{"compound": "Mn1 Ni2 V5", "space_group": "#115", "method": "r²SCAN", "mean atomic volume [A^3/atom]": 12}